Calculated properties

formula	space group	functional	atomic volume [Å^3/atom]
AuSbSe2	R-3m	r²SCAN	30.5